Calculated properties

Compound & Symmetry & Case & Functional & Remark & Step formation energy per period at chemical potentials midway between the elemental limits [meV] & Step formation energy β per unit length (chemical potentials halfway between the elemental limits) [meV/Å] & Ledge energy per edge period in equilibrium with a pure titanium reservoir [meV] & Ledge energy per edge period in equilibrium with a pure nitrogen reservoir [meV] \\
\hline
TiN & Fm-3m & B step (close-packed, with a triangular microfacet) on the Ti-ended (111) surface, unreconstructed, one layer high, from the vicinal (553) surface with terraces 11.2 Å wide, lowest-energy edge termination in PBEsol at midway chemical potentials, whose least coordinated atom is Ti with 3 neighbours, with 0.67 more N atoms per period than the crystal and its terraces would have & r2SCAN+rVV10 on rescaled PBEsol geometries & this method missed its lab check; run without spin, though a magnetic state lies lower; the unreconstructed terrace may be unstable against steps & -640 & -213.8 & 723 & -2004 \\